First-principles data

According to HSE06 hybrid DFT, Rh on the Ga site in AlGa3P4 (P-43m, cubic) (ordered alloy) has a distance between Rh and its nearest neighbor P in the +2 charge state of 2.26 angstrom, an off-centre displacement of the Rh atom at charge +2 of 0.01 angstrom, a distance between Rh and its nearest neighbor P in the +1 charge state of 2.28 angstrom, an off-centre displacement of the Rh atom at charge +1 of 0.10 angstrom, a distance between Rh and its nearest neighbor P in the 0 charge state of 2.28 angstrom and an off-centre displacement of the Rh atom at charge 0 of 0.28 angstrom.
According to r2SCAN meta-GGA, Rh on the Al site in Al3GaP4 (P-43m, cubic) (ordered alloy) (remark: this charge state isn't settled) has a distance between Rh and its nearest neighbor P in the 0 charge state of 2.32 angstrom and an off-centre displacement of the Rh atom at charge 0 of 0.00 angstrom.